| compound | symmetry | case | functional | remark | result |
|---|---|---|---|---|---|
| amorphous 2:1:3 indium-gallium-zinc oxide | - | Ga atom (neighbours O at 1.81, 1.84 and 1.87 Å; H at 1.58 Å; nearest metal Zn at 2.93 Å; 1.58 Å from the defect) at interstitial H (charge -1; as H on metal; nearest metals Ga at 1.6 Å, Ga at 2.0 Å, Zn at 2.6 Å, Zn at 3.1 Å and In at 3.3 Å) | HSE06 ΔSCF on r2SCAN geometries | not checked against measurements; a learned potential made the glass; usually not the lowest form at this charge; without the cell's charged background, about 0.2 eV higher per unit of positive charge | Ga 2p core-level shift (CLS) from the mean Ga binding energy in the pristine film -0.27 eV |
| InGaZnO<sub>4</sub> (amorphous, low density, 5.24 g/cm³) | - | Ga atom (neighbours O at 1.82, 1.88 and 1.89 Å; H at 1.63 Å; nearest metal Zn at 3.16 Å; 1.63 Å from the defect) at an O vacancy holding one H (charge +1; as H on metal; the missing O was bonded to 2 Ga and 1 Zn; nearest metals Ga at 1.7 Å, Zn at 1.8 Å, Ga at 2.8 Å, Zn at 3.4 Å and Ga at 3.7 Å) | LAK ΔSCF on r2SCAN geometries | not checked against measurements; a learned potential made the glass; the structure isn't a minimum in HSE06; includes a lasting rearrangement of the glass; without the cell's charged background, about 0.2 eV higher per unit of positive charge | Ga 2p core-level shift (CLS) from the mean Ga binding energy in the pristine film 0.18 eV |
| amorphous In-Ga-Zn oxide (In:Ga:Zn = 2:1:1) | - | Ga atom (neighbours O at 1.82, 1.85 and 1.92 Å; H at 1.61 Å; nearest metal Zn at 2.79 Å; 1.61 Å from the defect) at an O vacancy holding one H (charge +1; as H on metal; the missing O was bonded to 1 Ga and 2 Zn; nearest metals Ga at 1.9 Å, Zn at 2.0 Å, Zn at 2.8 Å, Zn at 3.0 Å and Zn at 3.3 Å) | HSE06 ΔSCF on r2SCAN geometries | not checked against measurements; a learned potential made the glass; without the cell's charged background, about 0.2 eV higher per unit of positive charge | Ga 2p core-level shift (CLS) from the mean Ga binding energy in the pristine film 0.63 eV |
| amorphous In-Ga oxide (In:Ga = 1:2) | - | Ga atom (neighbours O at 1.85, 1.89, 2.04 and 2.08 Å; H at 1.63 Å; nearest metal Ga at 3.00 Å; 1.63 Å from the defect) at an O vacancy holding one H (charge -1; as H on metal; the missing O was bonded to 2 In and 2 Ga; nearest metals Ga at 1.9 Å, Ga at 2.4 Å, In at 2.5 Å, In at 2.6 Å and In at 2.7 Å) | r2SCAN ΔSCF | not checked against measurements; a learned potential made the glass; metals trap two of the electrons, and in HSE06 such forms are almost never as stable as charge +1; without the cell's charged background, about 0.2 eV higher per unit of positive charge | Ga 2p core-level shift (CLS) from the mean Ga binding energy in the pristine film 0.02 eV |
| amorphous In-Ga-Zn oxide (In:Ga:Zn = 10:1:1) | - | Ga atom (neighbours O at 1.79, 1.85, 1.85 and 1.87 Å; nearest metal In at 3.07 Å), defect-free, quenched sample 2 | r2SCAN ΔSCF | not checked against measurements; a learned potential made the glass | Ga 2p core-level shift (CLS) from the mean Ga binding energy in the pristine film -0.08 eV |
| amorphous In-Ga oxide (In:Ga = 3:1) | - | metal with a share of the trapped electrons at interstitial H (charge -1; with two electrons trapped on metals) | LAK ΔSCF on r2SCAN geometries | not checked against measurements; a learned potential made the glass; without the cell's charged background, about 0.2 eV higher per unit of positive charge; some sites may ionize in a larger cell; some sites include a lasting rearrangement of the glass; most sites are probably less stable than at charge +1 | Ga 2p XPS binding-energy shift from the element's average in the defect-free film (mean over 4 Ga-occupied sites) -0.33 eV; lowest Ga 2p binding energy shift among 4 Ga sites with respect to the Ga average in the defect-free film -0.70 eV; XPS binding-energy shift of Ga 2p from the gallium average in the defect-free film (highest value among 4 sites where the probed atom is Ga) -0.20 eV |
| amorphous 3:1:1 indium-gallium-zinc oxide | - | Ga atom (neighbours O at 1.88, 1.96, 1.96 and 2.01 Å; H at 1.66 Å; nearest metal In at 2.95 Å; 1.66 Å from the defect) at an O vacancy holding one H (charge -1; as H on metal; the missing O was bonded to 3 In and 1 Ga; nearest metals Ga at 1.4 Å, In at 2.0 Å, In at 2.5 Å, In at 3.6 Å and Ga at 3.9 Å) | r2SCAN ΔSCF | not checked against measurements; a learned potential made the glass; metals trap two of the electrons, and in HSE06 such forms are almost never as stable as charge +1; without the cell's charged background, about 0.2 eV higher per unit of positive charge | Ga 2p core-level shift (CLS) from the mean Ga binding energy in the pristine film -0.23 eV |
| amorphous 4:1:1 indium-gallium-zinc oxide | - | Ga atom (with a share of the trapped electrons; neighbours O at 1.91, 1.91 and 1.92 Å; nearest metal Zn at 2.44 Å; 2.84 Å from the defect) at interstitial H (charge -1; as a hydroxyl; nearest metals Zn at 2.3 Å, Ga at 2.5 Å, In at 2.5 Å, Zn at 2.7 Å and Ga at 2.8 Å) | LAK ΔSCF on r2SCAN geometries | not checked against measurements; a learned potential made the glass; it may ionize in a larger cell; metals trap two of the electrons, and in HSE06 such forms are almost never as stable as charge +1; without the cell's charged background, about 0.2 eV higher per unit of positive charge | Ga 2p core-level shift (CLS) from the mean Ga binding energy in the pristine film -0.83 eV |
| amorphous 2:3:1 indium-gallium-zinc oxide | - | metal with a share of the trapped electrons at an O vacancy (charge 0) | HSE06 ΔSCF on r2SCAN geometries | not checked against measurements; a learned potential made the glass | Ga 2p XPS binding-energy shift from the element's average in the defect-free film (mean over 7 Ga-occupied sites) -0.38 eV; lowest Ga 2p binding energy shift among 7 Ga sites with respect to the Ga average in the defect-free film -0.78 eV; XPS binding-energy shift of Ga 2p from the gallium average in the defect-free film (highest value among 7 sites where the probed atom is Ga) -0.03 eV; intersite spread in the chemical shift of the Ga 2p photoelectron binding energy (1σ, restricted to the 7 sites where that atom is Ga) 0.29 eV |
| SiO<sub>2</sub> on polar GaN surfaces | - | Ga atom (bonded to 1 H at 1.53 Å and 3 N at 1.96 to 1.99 Å; 0.7 Å into the GaN from the interface at the Ga face (0001) of GaN) in a stack | r2SCAN ΔSCF on HSE06 geometries | atoms' shifts narrowly missed their lab check; one small model of the interface | Ga 2p chemical shift from the average binding energy in the bulk-like region of the GaN -0.42 eV |
| amorphous 1:1:4 indium-gallium-zinc oxide | - | metal with a share of the trapped electrons at an O vacancy (charge 0) | HSE06 ΔSCF on r2SCAN geometries | not checked against measurements; a learned potential made the glass; some sites include a lasting rearrangement of the glass | Ga 2p XPS binding-energy shift from the element's average in the defect-free film (mean over 8 Ga-occupied sites) -0.32 eV; lowest Ga 2p binding energy shift among 8 Ga sites with respect to the Ga average in the defect-free film -0.66 eV; XPS binding-energy shift of Ga 2p from the gallium average in the defect-free film (highest value among 8 sites where the probed atom is Ga) 0.00 eV; intersite spread in the chemical shift of the Ga 2p photoelectron binding energy (1σ, restricted to the 8 sites where that atom is Ga) 0.19 eV |
| gallium monoarsenide | - | As-on-Ga antisite, charge 0, atom: Ga with 4 As at 2.45 Å, 4.0 Å from the defect | r2SCAN ΔSCF | such values missed their lab check, which had only other elements; one k-point can split like atoms by about 0.3 eV | Ga 2p core-electron binding energy shift (ΔCEBE) relative to the pristine lattice 0.03 eV; initial-state component of the gallium 2p XPS chemical shift, referenced to the defect-free host 0.05 eV; core-hole screening component of the gallium 2p XPS chemical shift vs. the defect-free crystal -0.02 eV |
| amorphous-SiO<sub>2</sub>/β-Ga<sub>2</sub>O<sub>3</sub>(010) stack | - | Ga atom (bonded to 6 O at 1.83 to 2.13 Å; 0.7 Å into the β-Ga2O3 from the interface) in a stack | HSE06 ΔSCF | atoms' shifts narrowly missed their lab check; one small model of the interface | Ga 2p core-level shift relative to the mean binding energy inside the β-Ga<sub>2</sub>O<sub>3</sub> -0.65 eV |
| amorphous In-Ga-Zn oxide (In:Ga:Zn = 1:3:2) | - | Ga atom (neighbours O at 1.84, 1.84 and 1.84 Å; H at 1.64 Å; nearest metal Zn at 2.97 Å; 1.64 Å from the defect) at an O vacancy holding two H (charge 0; as two H on metals; the missing O was bonded to 2 In, 1 Ga and 1 Zn; nearest metals In at 1.6 Å, Ga at 1.8 Å, Zn at 2.7 Å, In at 3.3 Å and Ga at 3.8 Å) | HSE06 ΔSCF on r2SCAN geometries | not checked against measurements; a learned potential made the glass; the structure isn't a minimum in HSE06; includes a lasting rearrangement of the glass | Ga 2p core-level shift (CLS) from the mean Ga binding energy in the pristine film -0.14 eV |
| zinc-blende GaP | F-43m | vacancy of P, charge -1, atom: Ga with 4 P at 2.34 to 2.38 Å, 4.6 Å from the defect | HSE06 ΔSCF on r2SCAN geometries | such values missed their lab check, which had only other elements | Ga 2p core-electron binding energy shift (ΔCEBE) relative to the pristine lattice -0.36 eV |
| Si<sub>3</sub>N<sub>4</sub> on polar GaN surfaces | - | Ga atom (bonded to 4 N at 1.92 to 1.97 Å; 0.8 Å into the GaN from the interface at the Ga face (0001) of GaN) in a stack | r2SCAN ΔSCF on HSE06 geometries | atoms' shifts narrowly missed their lab check; one small model of the interface | Ga 2p chemical shift from the average binding energy in the bulk-like region of the GaN 0.14 eV |
| non-crystalline Ga<sub>2</sub>O<sub>3</sub> | - | Ga atom (with a share of the trapped electrons; neighbours O at 1.91, 1.95 and 2.01 Å; nearest metal Ga at 2.45 Å; 1.63 Å from the defect) at an O vacancy holding one H (charge -1; as H on metal; the missing O was bonded to 3 Ga; nearest metals Ga at 1.1 Å, Ga at 1.6 Å, Ga at 2.5 Å, Ga at 3.1 Å and Ga at 3.4 Å) | r2SCAN ΔSCF | not checked against measurements; a learned potential made the glass; metals trap two of the electrons, and in HSE06 such forms are almost never as stable as charge +1; without the cell's charged background, about 0.2 eV higher per unit of positive charge | Ga 2p core-level shift (CLS) from the mean Ga binding energy in the pristine film -0.02 eV |
| diamond cubic Si | Fd-3m | Bi on Si's site next to Ga on Si's site, charge 0, atom: Ga with 3 Si at 2.36 Å and 1 Bi at 2.67 Å, part of the defect | PBEsol ΔSCF on r2SCAN geometries | such values missed their lab check, which had only other elements; one k-point can split like atoms by about 0.3 eV | Ga 2p core-level shift with respect to Ga_Si in the -1 charge state 0.62 eV |
| amorphous Al2O3 on amorphous InGaZnO4 | - | Ga atom (bonded to 1 N at 1.89 Å and 4 O at 1.91 to 2.15 Å; bonded to the added N; 1.0 Å into the amorphous InGaZnO4 from the interface) at an O vacancy with added N (charge -1; 0.1 Å into the amorphous InGaZnO4 from the interface) in a stack | PBEsol ΔSCF on HSE06 geometries | atoms' shifts narrowly missed their lab check; one small model of the interface; includes a wider rearrangement of the stack | Ga 2p BE shift (reference: mean peak position inside the amorphous InGaZnO<sub>4</sub>, defect absent) -0.29 eV; initial-state part of ΔE<sub>B</sub>(Ga 2p) w.r.t. the mean E<sub>B</sub> of interior sites in amorphous InGaZnO<sub>4</sub> with the defect absent -0.22 eV; final-state term in ΔE<sub>B</sub>(Ga 2p), taking the interior mean of the defect-free amorphous InGaZnO<sub>4</sub> as zero -0.07 eV |
| amorphous In-Ga-Zn oxide (In:Ga:Zn = 2:1:2) | - | Ga atom (neighbours O at 1.84, 1.91, 2.07 and 2.20 Å; H at 1.68 Å; nearest metal Zn at 2.91 Å; 1.68 Å from the defect) at an O vacancy holding one H (charge +1; as H on metal; the missing O was bonded to 1 In, 1 Ga and 1 Zn; nearest metals Ga at 1.8 Å, Zn at 1.9 Å, In at 2.2 Å, In at 3.5 Å and Ga at 3.5 Å) | HSE06 ΔSCF on r2SCAN geometries | not checked against measurements; a learned potential made the glass; without the cell's charged background, about 0.2 eV higher per unit of positive charge | Ga 2p core-level shift (CLS) from the mean Ga binding energy in the pristine film 0.31 eV |
| a-GaZnO (Ga:Zn = 2:1) | - | Ga atom (with a share of the trapped electrons; neighbours O at 1.89, 1.95, 2.00 and 2.02 Å; nearest metal Ga at 2.57 Å; 1.74 Å from the defect) at an O vacancy (charge 0; the missing O was bonded to 3 Ga; nearest metals Ga at 1.6 Å, Ga at 1.7 Å, Ga at 2.4 Å, Ga at 2.8 Å and Zn at 3.1 Å) | LAK ΔSCF on r2SCAN geometries | not checked against measurements; a learned potential made the glass; includes a lasting rearrangement of the glass | Ga 2p core-level shift (CLS) from the mean Ga binding energy in the pristine film -1.17 eV |
| amorphous In-Ga oxide (In:Ga = 1:5) | - | Ga atom (neighbours O at 1.91, 1.93, 2.00 and 2.10 Å; H at 1.57 Å; nearest metal Ga at 3.09 Å; 1.57 Å from the defect) at an O vacancy holding one H (charge -1; as H on metal; the missing O was bonded to 1 In and 2 Ga; nearest metals Ga at 1.9 Å, In at 2.0 Å, Ga at 2.4 Å, Ga at 3.4 Å and Ga at 3.6 Å) | r2SCAN ΔSCF | not checked against measurements; a learned potential made the glass; metals trap two of the electrons, and in HSE06 such forms are almost never as stable as charge +1; without the cell's charged background, about 0.2 eV higher per unit of positive charge | Ga 2p core-level shift (CLS) from the mean Ga binding energy in the pristine film -0.14 eV |
| amorphous 1:3:6 indium-gallium-zinc oxide | - | Ga atom (neighbours O at 1.75, 1.76 and 1.77 Å; nearest metal Zn at 3.01 Å; 2.41 Å from the defect) at an O vacancy (charge +2; the missing O was bonded to 2 Ga and 2 Zn; nearest metals Zn at 2.4 Å, Ga at 2.4 Å, Zn at 2.5 Å, Ga at 3.0 Å and Zn at 3.1 Å) | HSE06 ΔSCF on r2SCAN geometries | not checked against measurements; a learned potential made the glass; without the cell's charged background, about 0.2 eV higher per unit of positive charge | Ga 2p core-level shift (CLS) from the mean Ga binding energy in the pristine film 0.93 eV |
| gallium mononitride | - | vacancy on the Ga sublattice, charge -3, atom: Ga with 4 N at 1.85 to 1.99 Å, 3.1 Å from the defect | HSE06 ΔSCF on r2SCAN geometries | such values missed their lab check, which had only other elements | Ga 2p core-electron binding energy shift (ΔCEBE) relative to the pristine lattice -1.45 eV |
| aluminium nitride | - | Ga at the Al position paired with a vacancy on the N sublattice, charge +1, atom: Ga with 3 N at 1.96 to 1.97 Å, part of the defect | r2SCAN ΔSCF | such values missed their lab check, which had only other elements | Ga 2p core-level shift with respect to Ga_Al in the 0 charge state 0.51 eV; initial-state contribution to the Ga 2p core-level shift relative to substitutional Ga on the Al site in charge state 0 0.87 eV; final-state contribution to the Ga 2p core-level shift relative to Ga on the Al site in charge state 0 -0.36 eV |
| a-GaZnO (Ga:Zn = 5:1) | - | Ga atom (neighbours O at 1.88, 1.93, 1.93 and 2.14 Å; H at 1.55 Å; nearest metal Ga at 2.88 Å; 1.55 Å from the defect) at an O vacancy holding one H (charge -1; as H on metal; the missing O was bonded to 3 Ga; nearest metals Ga at 1.6 Å, Ga at 1.8 Å, Ga at 2.1 Å, Ga at 3.4 Å and Ga at 3.4 Å) | r2SCAN ΔSCF | not checked against measurements; a learned potential made the glass; metals trap two of the electrons, and in HSE06 such forms are almost never as stable as charge +1; without the cell's charged background, about 0.2 eV higher per unit of positive charge | Ga 2p core-level shift (CLS) from the mean Ga binding energy in the pristine film -0.79 eV |
| amorphous 3:1:2 indium-gallium-zinc oxide | - | Ga atom (neighbours O at 1.80, 1.84, 1.85 and 1.87 Å; nearest metal Zn at 2.87 Å), quenched structure 3, no defects | r2SCAN ΔSCF | not checked against measurements; a learned potential made the glass | Ga 2p core-level shift (CLS) from the mean Ga binding energy in the pristine film -0.25 eV |
| amorphous In-Ga-Zn oxide (In:Ga:Zn = 1:4:1) | - | Ga atom (neighbours O at 1.83, 1.84, 1.87 and 1.90 Å; nearest metal Ga at 2.87 Å; 2.75 Å from the defect) at interstitial H (charge +1; as a hydroxyl; nearest metals Ga at 2.5 Å, In at 2.7 Å, Ga at 2.8 Å, In at 3.1 Å and Ga at 3.2 Å) | r2SCAN ΔSCF | not checked against measurements; a learned potential made the glass; without the cell's charged background, about 0.2 eV higher per unit of positive charge | Ga 2p core-level shift (CLS) from the mean Ga binding energy in the pristine film 0.12 eV |
| a-InGaO (In:Ga = 2:1) | - | Ga atom (neighbours O at 1.87, 1.89, 1.95 and 1.98 Å; H at 1.93 Å; nearest metal In at 3.03 Å; 1.93 Å from the defect) at an O vacancy holding one H (charge -1; as H on metal; the missing O was bonded to 3 In and 1 Ga; nearest metals In at 1.7 Å, Ga at 2.2 Å, In at 2.2 Å, Ga at 2.5 Å and Ga at 3.5 Å) | r2SCAN ΔSCF | not checked against measurements; a learned potential made the glass; metals trap two of the electrons, and in HSE06 such forms are almost never as stable as charge +1; without the cell's charged background, about 0.2 eV higher per unit of positive charge | Ga 2p core-level shift (CLS) from the mean Ga binding energy in the pristine film 0.17 eV |
| pseudomorphic Al<sub>0.25</sub>Ga<sub>0.75</sub>N/GaN(0001) | - | Ga atom (bonded to 4 N at 1.95 to 1.96 Å; 6.1 Å into the Al0.25Ga0.75N from the interface at the N face (000-1) of GaN) in a stack | r2SCAN ΔSCF on HSE06 geometries | atoms' shifts narrowly missed their lab check; one small model of the interface; the alloy is an ordered stand-in; includes this model's interface dipole | Ga 2p chemical shift from the average binding energy in the bulk-like region of the GaN 0.10 eV |
| amorphous 1:2:1 indium-gallium-zinc oxide | - | Ga atom (neighbours O at 1.83, 1.87 and 1.91 Å; H at 1.53 Å; nearest metal Ga at 3.13 Å; 1.53 Å from the defect) at an O vacancy holding one H (charge -1; as H on metal; the missing O was bonded to 1 In, 2 Ga and 1 Zn; nearest metals Ga at 1.6 Å, In at 1.8 Å, Ga at 2.1 Å, Zn at 2.6 Å and Zn at 3.6 Å) | HSE06 ΔSCF on r2SCAN geometries | not checked against measurements; a learned potential made the glass; metals trap two of the electrons, and in HSE06 such forms are almost never as stable as charge +1; without the cell's charged background, about 0.2 eV higher per unit of positive charge | Ga 2p core-level shift (CLS) from the mean Ga binding energy in the pristine film -0.68 eV |
| amorphous 4:2:3 indium-gallium-zinc oxide | - | Ga atom (neighbours O at 1.84, 1.84, 1.86 and 1.89 Å; nearest metal In at 2.99 Å), quenched structure 1, no defects | r2SCAN ΔSCF | not checked against measurements; a learned potential made the glass | Ga 2p core-level shift (CLS) from the mean Ga binding energy in the pristine film 0.13 eV |